Computed values

When SrCuAlN (P4/nmm) is calculated with PET-MAD-S 1.6 (machine-learned potential), the E_form is -0.61 eV per atom. When Pt₂Ge₂TeSe (P2₁) (2 + 2 superlattice) is calculated with PBEsol, the E_form is -0.52 eV per atom. When MgZnC (F4̄3m) (1 + 1 superlattice) is calculated with PBEsol, the E_form is 0.35 eV per atom. We ran r2SCAN on NbAu₃Zn₂ (P4/mmm) and found that its E_form is -0.21 eV per atom. When NpGa2 (P6/mmm) is calculated with PBEsol, the E_form is -0.08 eV per atom. When Co₆AlGa (P4/mmm) (1 + 1 superlattice) is calculated with MACE-MPA-0 (machine-learned potential), the E_form is -0.15 eV per atom. We ran PBEsol on LaRhIn₂ (Cmcm) and found that its E_form is -0.68 eV per atom. When BaSrO₈ (P2/m) (1 + 1 superlattice) is calculated with SCAN+rVV10 (remark: doubtful: it includes the strain energy of another functional's geometry), the E_form is -1.06 eV per atom.